Crystal	System	Method	Remark	Result
α-Al2O3	V_{O}-V_{O}, spin state with total moment 0 μB for defect charge +2 and 1 μB for defect charge +1	DD-r2SCAN	-	E(+/2+) - E_VBM 4.84 eV; E_CBM - E(+/2+) 5.31 eV
c-In2O3	Zn_{In}, site In (C2), neutral defect, 1 unpaired electron, N_def = 1×10²⁰/cm³	r2SCAN + T-matrix and Boltzmann transport	this method missed its lab check; leaves out scattering by the defect's spin or reorientation; the change in the bonds probably reaches beyond the atoms calculated; sensitive to a small gap between the defect's levels	average defect scattering rate of 0.5 THz phonons from mass contrast alone 0.0029 ns⁻¹; average defect scattering rate of 1 THz phonons from mass contrast alone 0.044 ns⁻¹; average defect scattering rate of 1.5 THz phonons from mass contrast alone 0.22 ns⁻¹; average defect scattering rate of 2 THz phonons from mass contrast alone 0.72 ns⁻¹; average defect scattering rate of 3 THz phonons from mass contrast alone 4.2 ns⁻¹; average defect scattering rate of 4 THz phonons from mass contrast alone 17 ns⁻¹